Computed values

- AgCoSe2 [R3m]: r2SCAN meta-GGA distance to the next valence band 0.00 eV
- C$_8$H$_{20}$Ga$_2$O$_2$ [P$\bar{1}$]: r2SCAN+rVV10 distance to the next valence band 0.01 eV